Calculated properties

| Formula | Space group | Method | Ead of F using r²SCAN [eV] |
|---|---|---|---|
| Zr8C4N3 | C2/m, no. 12 | DFT-r2SCAN | -2.197 |